DFT results

Formula, System, Functional, Ionization potential [eV]
ferropseudobrookite (Ti2FeO5), "(001) surface plane, slab thickness = 20.0 Å", r²SCAN+rVV10, 4.01